Task: estimate the r2SCAN with HSE06 band edges result for interstitial N in bixbyite In2O3 (Ia-3) (remark: a lower state may be missing; a further charge may be stable).
Answer: maximum stable charge state, q_max 3 e and lowest stable charge state q 0.00 e

Task: estimate the r2SCAN+rVV10 result for a C atom (bonded to 3 H and Al) of intact adsorbed AlMe2(OiPr) on hydroxylated monoclinic HfO2(-111), with 2.3 terminal OH and 2.3 bridging OH per nm² (coverage 0.76 per nm²).
Answer: C–H bond length 1.10 Å, C–Al bond length 2.01 Å and perpendicular height above the outermost heavy atom of the adsorbate-free substrate 2.6 Å

Q: What does HSE06 on r2SCAN+rVV10 geometries give for layered hexagonal (held flat) AlN with Gd on 16.7% of the cation sites (clamped to the wurtzite phase's (0001) plane at 0% biaxial strain, one quasi-random Al40Gd8N48 cell) (remark: not checked against measurements)?
A: The energy relative to the wz film is 425.0 meV per formula unit.

Q: What does r2SCAN+rVV10 give for a Ru atom (bonded to 4 O, and to Ir of the surface) of intact adsorbed RuO4 on bare Ir(111) (coverage 0.98 per nm²) (remark: at best metastable, as a reacted form is lower)?
A: The smallest bonded Ru–O distance is 1.67 Å, the longest Ru–O bond is 1.92 Å, the bond length between adsorbate Ru and surface Ir is 2.56 Å and the perpendicular height above the outermost heavy atom of the adsorbate-free substrate is 2.3 Å.